{"formula": "bare p(2×2) buckled-dimer (100) surface of silicon modified by adding 3.4 HCl per square nanometer", "case": "recoil ejection of Cl from the surface, single recoil event of 5.032 eV, outermost Cl knocked outward at 0° to the surface normal, 1 Cl-Si bond to the substrate, 1.18 nm² supercell at 0 K", "xc": "r²SCAN molecular dynamics", "maximum force opposing ejection of the Cl atom [eV/Å]": 2.64, "outward z-displacement of Cl at max. force [Å]": 0.60, "polar emission angle as the Cl comes clear of the surface [deg]": 20, "in-plane kinetic energy of Cl on leaving the surface [eV]": 0.06, "kinetic energy in the slab upon escape of the chlorine atom [eV]": 0.35, "maximum substrate atom displacement at the moment of Cl escape [Å]": 0.27}